First-principles data

compound & method & remark & ΔE$_{rxn}$ (species adsorbed separately) [eV] \\
\hline
fragmentation of adsorbed SiH$_{3}$SiH$_{2}$ into SiH$_{3}$ and SiH$_{2}$ adspecies on Si-terminated NbSi$_{2}$(10-12) & RPBE//rev-vdW-DF2 & not checked against measurements & -0.38 \\